Computed values

[DFT-PBEsol] In4P3Bi (P-43m, cubic), constrained to the In4As3Bi lattice (remark: without LO-TO splitting): ω_max(Γ) = 256 cm^-1
[DFT-HSE06] Zn2Rb2OS2 (C2/m, monoclinic): average volume per atom = 22 Å³/atom